Simulation summary

r²SCAN gives Te substituting for As in BiAsSe (Pnma) (1 in 8) a N(E) within ~0.4 eV of EF of 0.191 states/eV per atom. PBEsol predicts that Au substituting for Cu (site 3 of 3) in AgCu3Zn4 (P4/mmm) (1 in 12) has a N(E) within ~0.4 eV of EF of 0.254 states/eV per atom. LDA predicts that Heusler Co2MnGa (Fm-3m) has a N(E) within ~0.4 eV of EF of 0.697 states/eV per atom, a near-EF spin polarization of 65.30 % and a maximum site-projected spin moment of 2.556 μB. As measured, Co2MnGa (Fm-3m) has an ordered moment of 3 μB (L21, for Mn). r²SCAN predicts that tetragonal TiNb2Mo2Co (I4/mmm) has a N(E) within ~0.4 eV of EF of 0.814 states/eV per atom and a Ti3Mo2Co–Nb3Mo2Co mixing energy (P4/mmm endmembers as reference) of -30.25 meV per atom. vdW-DF-cx gives cubic perovskite BaMoO3 a N(E) within ~0.4 eV of EF of 0.387 states/eV per atom. MS0 gives the point defect Ag_Au^{0} (site 7 of 7) in orthorhombic Au13Ag3 (Amm2) (32-atom cell) a N(E) within ~0.4 eV of EF of 0.287 states/eV per atom. PBEsol gives the point defect S_N (next to 6 Ti) in hexagonal Ti2V2AlN3 (P6_3/mmc) (5.56% S) a N(E) within ~0.4 eV of EF of 0.538 states/eV per atom. AM05 gives MnWN2 (P63/mmc) a N(E) within ~0.4 eV of EF of 0.435 states/eV per atom, a near-EF spin polarization of -5.48 % and a maximum site-projected spin moment of 2.308 μB. OFR2 predicts that the point defect Hg_Al (site 1 of 3) in tetragonal Pt2NiAl3 (P-4m2) (1 in 12) has a N(E) within ~0.4 eV of EF of 0.518 states/eV per atom. HSE06 predicts that the point defect V_Ge^{0} (site 2 of 2) in orthorhombic Si2CGe (Pmc2_1) (32-atom cell) has a N(E) within ~0.4 eV of EF of 0.083 states/eV per atom. HSE06 predicts that the point defect N_C (6-fold site) in orthorhombic Cr3C2 (Cmcm) (1 in 12) (remark: doubtful: the cells may differ in a second way, such as a distortion that only some of them made, so their differences needn't come from the stated change) has a N(E) within ~0.4 eV of EF of 0.444 states/eV per atom. r²SCAN predicts that monoclinic Mn4CrO8 (C2/m) (remark: not the ground state) has a N(E) within ~0.4 eV of EF of 0.185 states/eV per atom, a near-EF spin polarization of 13.20 % and a maximum site-projected spin moment of 4.243 μB. PBEsol predicts that Be substituting for Co in L12 TaCo3 (Pm-3m) (4.17% Be) has a N(E) within ~0.4 eV of EF of 1.018 states/eV per atom. r2SCAN+SOC predicts that the point defect K_Ba in tetragonal BaMg2Si2 (I4/mmm) (1 in 5) has a N(E) within ~0.4 eV of EF of 0.196 states/eV per atom. PBEsol predicts that the point defect Ti_Pd^{0} (site 3 of 5) in tetragonal ZrTiPd14 (P4/mmm) (32-atom cell) has a N(E) within ~0.4 eV of EF of 0.832 states/eV per atom. rMS-RPBEl gives Mo substituting for Ta in Ta2AlC MAX phase (P63/mmc) (1 in 16) a N(E) within ~0.4 eV of EF of 0.324 states/eV per atom.